[HSE06 hybrid DFT] O-site F dopant in a-InGaZnO4, O site with Ga–O = 1.92 Å and Zn–O = 1.94, 1.99, 2.06 Å before defect formation (remark: a learned potential made the glass; not checked against measurements; one site in one model): (1+/1-) charge transition level below the CBM = -0.77 eV